With DFT-r2SCAN, we obtain for CrNdGe3 (P6_3/mmc) a ħω_p of 2.13 eV, an rms band velocity at the Fermi level of 3.91 ×10⁵ m/s, a product of electrical resistivity ρ and carrier mean free path λ of 46.0 ×10⁻¹⁶ Ω m², a lowest plasma frequency ωp of 1.33 eV, a maximum Drude plasma frequency of 2.43 eV and a best-axis ρλ of 35.6 ×10⁻¹⁶ Ω m².